Ca2ZrO4 (space group Pbam); LDA; calculated E_g: 3.7 eV
NiSc2SiO6 (space group R-3); SCAN; magnetization M: 0.2 Bohr magnetons per atom
ZrInSn2 (space group P4/mmm); optB88-vdW; density of electronic states g(E) within roughly 0.2 eV on either side of the Fermi level: 0.724 states/eV per atom; average band velocity magnitude at E_F: 5.338 10⁵ m/s
HfAgGa2 (space group P4/mmm); HSE06; calculated E_g: 0.0 eV
FeCd2Ag (space group P4/mmm); r2SCAN; longitudinal acoustic velocity (polycrystalline average): 3.559 km s⁻¹; polycrystalline transverse sound velocity: 1.409 km s⁻¹; elastic-constant Debye temperature T_D: 183.2 K
TlIrTe2 (space group P-3m1), cell parameters taken from KIrTe2; r2SCAN; calculated E_g: 0.0 eV
In5N4Sb (space group I-4); PET-OMat-S (machine-learned potential); formation energy from the elements: 0.2 eV per atom
CoPS4 (space group C2/m); r2SCAN+rVV10; atomic volume: 17 Å³/atom
calcium thioaluminate (space group I422); PET-OMAD-S (machine-learned potential); formation energy from the elements: -1.4 eV per atom
ScCuS2 (space group P3m1); r2SCAN; total (electronic + ionic) dielectric constant: 18
Sc7GaN8 (space group I4/mmm); r2SCAN; calculated E_g (direct): 0.548 eV
Fr2Tl3InCl6 (space group Amm2); PBEsol (remark: doubtful: the cells may differ in a second way, such as a distortion that only some of them made, so their differences needn't come from the stated change); highest Γ-point phonon frequency of the simulation cell: 156.3 1/cm